{"formula": "(0001) MoFe surface", "sg": "R-3m, #166", "xc": "r2SCAN meta-GGA", "surface energy [J/m2]": 2.8}
{"formula": "LiAl2PN4", "sg": "I-42m, #121", "xc": "r2SCAN meta-GGA", "magnetic moment per atom [μB per atom]": 0.0}
{"formula": "AgHgSe2", "sg": "R-3m, #166", "case": "type: chalcopyrite", "xc": "the RPA on a second structure type (on r2SCAN's orbitals)", "RPA relative energy of the chalcopyrite phase [meV/atom]": 50, "magnitude of the RPA energy difference from the chalcopyrite phase [meV/atom]": 50}
{"formula": "Li(CF4)3(PF6)", "sg": "P-1, #2", "xc": "r2SCAN+rVV10", "rigidity modulus [GPa]": 5, "tensile modulus [GPa]": 12}
{"formula": "Mg3TiSe5", "sg": "P2/c, #13", "xc": "r2SCAN+rVV10", "magnetic moment per atom [μB per atom]": 0.0}
{"formula": "Ru2MnSn", "sg": "Fm-3m", "xc": "r2SCAN meta-GGA", "ΔH_f [eV/atom]": -0.2}
{"formula": "CsVF3", "sg": "P6_3/mmc, #194", "case": "temperature: 300", "xc": "Boltzmann equation in r2SCAN", "lattice thermal conductivity anisotropy ratio κ_max/κ_min at 300 K (BTE, r2SCAN)": 6.96, "average phonon broadening relative to mode frequency at 300 K from the BTE with the r2SCAN functional [%]": 5.60, "wave-like tunneling fraction of the lattice thermal conductivity at 300 K from the Boltzmann transport equation with r2SCAN [%]": 9.00}
{"formula": "YTi15O24", "sg": "R-3", "xc": "r2SCAN+U", "ΔH_f [eV/atom]": -3.2}